DFT results

the transition state of the gas-phase oxidative addition Ir(acac)(CO)2 + H2S → IrH(acac)(SH)(CO)2 (singlet path; acac: acetylacetonate) was studied in ωB97X-D3(BJ), where its bond-breaking S···H distance equals 1.59 angstrom, its S-H Mayer bond order (breaking bond) equals 0.55, its length of the forming Ir–S bond equals 2.50 angstrom, its Mayer bond order of the developing iridium–sulfur bond equals 0.56, its length of the forming Ir–H bond equals 1.73 angstrom and its Mayer bond order of the developing iridium–hydrogen bond equals 0.43. the transition state of the gas-phase oxidative addition Ir(MeCp) + H2S → IrH(MeCp)(SH) (triplet path) was studied in ωB97X-D3(BJ), where its bond-breaking S···H distance equals 1.39 angstrom, its S-H Mayer bond order (breaking bond) equals 0.83, its length of the forming Ir–S bond equals 2.32 angstrom, its Mayer bond order of the developing iridium–sulfur bond equals 0.75, its length of the forming Ir–H bond equals 2.16 angstrom and its Mayer bond order of the developing iridium–hydrogen bond equals 0.15.